Calculated properties

At the rev-vdW-DF2 level, the reaction Si3H8* + F* → SiH3SiH2SiH2* + HF* on Si-terminated PtSi(011) (axes b < a < c) precovered with 5.1 F per nm² (1.58 nm² of surface per periodic cell) (remark: this method missed its lab check on clean surfaces' barriers; it may split as it lands; the surface itself rearranges) shows an E_act vs. separately adsorbed reactants of 1.97 eV.

At the optB88-vdW//rev-vdW-DF2 level, the reaction Ir(cod)(Cp)* + H* → Ir(cod)* + CpH* on Ir(211) (cod: 1,5-cyclooctadiene) (remark: the same calculation in rev-vdW-DF2 missed its lab check; an adsorbate's ring lies on the surface, and has nearly left its metal; the saddle is only one stage's, and another may be higher; the barrier may be far too high, as the path may not begin at the reactant's lowest pose; DFT didn't follow the whole path) shows an E_act vs. separately adsorbed reactants of 2.72 eV.

At the optB88-vdW//rev-vdW-DF2 level, Al(CH3)2_ads + RhCl(CO)2_ads → Al(CH3)2Cl_ads + Rh(CO)2_ads over Rh(211) (remark: the same calculation in rev-vdW-DF2 missed its lab check; further bonds break past the saddle) shows an E_act vs. separately adsorbed reactants of 0.16 eV.

According to rev-vdW-DF2, the reaction Ru(cymene)(chd)* + O* → Ru(cyclo[CH2CHCHCHCHCH])(cymene)* + OH* on Ru(10-15) precovered with 5.9 O per nm² (1.69 nm² cell, chd: 1,3-cyclohexadiene, cymene: p-cymene) (remark: this method missed its lab check on clean surfaces' barriers; the layer rearranges into a higher form than its reference, and a lower one may exist; an adsorbate's ring lies on the surface, and has nearly left its metal; an adsorbed state may be short-lived; it may split as it lands; the barrier may be far too high, as the path may not begin at the reactant's lowest pose; the search may have missed a lower arrangement of the layer) has an E_act vs. separately adsorbed reactants of 1.53 eV.

According to r2SCAN+rVV10//rev-vdW-DF2, the reaction Ni(dmap)* + H* → Ni* + Hdmap* on Al-terminated Ni2Al3(10-11) (Hdmap: 1-dimethylamino-2-propanol, dmap: 1-dimethylamino-2-propoxide) (remark: the same calculation in rev-vdW-DF2 missed its lab check; the saddle is only one stage's, and another may be higher; DFT didn't follow the whole path) has an E_act vs. separately adsorbed reactants of 2.25 eV.

According to optB88-vdW//rev-vdW-DF2, the reaction MoF6* + SiH3* → MoF5* + SiH3F* on Mo/Si-terminated tetragonal MoSi2(110) (remark: the same calculation in rev-vdW-DF2 missed its lab check; only an estimate, as no saddle converged) has an E_act vs. separately adsorbed reactants of 0.24 eV.

At the r2SCAN+rVV10//rev-vdW-DF2 level, the reaction MoCl5* + Zn* → MoCl4* + ZnCl* on Mo(110) precovered with 14.3 Zn per nm² (1.12 nm² cell) (remark: the same calculation in rev-vdW-DF2 missed its lab check on clean surfaces' barriers; close to its periodic image, so may depend on the cell's size; the path may rise further; only an estimate, as no saddle converged) shows an E_act vs. separately adsorbed reactants of 0.31 eV.

At the rev-vdW-DF2 level, Zn(C2H5)2_ads + WOF4_ads → Zn(C2H5)2F_ads + WOF3_ads over W(110) (remark: this method missed its lab check; only an estimate, as no saddle converged; further bonds break past the saddle) shows an E_act vs. separately adsorbed reactants of 2.24 eV.

According to r2SCAN+rVV10//rev-vdW-DF2, the reaction Al(C2H5)3* + CuCl* → Al(C2H5)3Cl* + Cu* on Al/Cu-terminated θ-CuAl2(101) (remark: the same calculation in rev-vdW-DF2 missed its lab check; the path's real top is probably higher; only an estimate, as no saddle converged) has an E_act vs. separately adsorbed reactants of 1.15 eV.

According to optB88-vdW//rev-vdW-DF2, surface I-transfer reaction Al(CH3CH(CH2)CH3)2* + ZrI4* → Al(CH3CH(CH2)CH3)2I* + ZrI3* on ZrAl3(110) (D023 structure, Al-terminated) (remark: the same calculation in rev-vdW-DF2 missed its lab check; close to its periodic image, so may depend on the cell's size) has an E_act vs. separately adsorbed reactants of 0.52 eV.

According to optB88-vdW//rev-vdW-DF2, CH3CH(CH3)NCHCHNC(CH3)CH3* + O* → CH3CH(CH3)NCHCNC(CH3)CH3* + OH* on Ni(111) (remark: the same calculation in rev-vdW-DF2 missed its lab check) has an E_act vs. separately adsorbed reactants of 1.07 eV.

According to RPBE//rev-vdW-DF2, the reaction MoH2Cp2* + H* → MoHCp2* + H2* on Si-terminated Mo5Si3(110) (remark: a lower path, on which other bonds change too, may exist) has an E_act vs. separately adsorbed reactants of 1.59 eV.

At the rev-vdW-DF2 level, the reaction TiI4* + Si* → TiI3* + SiI* on Si/Ti-terminated C54-TiSi2(131) (axes a < b < c) (remark: this method missed its lab check; a lower path, on which other bonds change too, may exist) shows an E_act vs. separately adsorbed reactants of 1.49 eV.

At the optB88-vdW//rev-vdW-DF2 level, the reaction of adsorbed Ta(CH3O)5 with adsorbed H to form adsorbed Ta(CH3O)4 and CH3OH on the N-terminated (10-11) surface of ε-TaN (remark: the same calculation in rev-vdW-DF2 missed its lab check; the saddle is only one stage's, and another may be higher; DFT didn't follow the whole path) shows an E_act vs. separately adsorbed reactants of 2.18 eV.

At the rev-vdW-DF2 level, the reaction NiCp2* + H* → Ni(Cp)* + CpH* on Ni/Si-terminated NiSi(010) (axes b < a < c) (remark: this method missed its lab check; the path may rise further; a much lower path may exist; only an estimate, as no saddle converged) shows an E_act vs. separately adsorbed reactants of 1.67 eV.

At the RPBE//rev-vdW-DF2 level, the conversion of adsorbed RuCl4 and adsorbed hydrogen into adsorbed RuCl3 and adsorbed HCl on Al/Ru-terminated RuAl(110) (remark: only an estimate, as no saddle converged) shows an E_act vs. separately adsorbed reactants of 2.25 eV.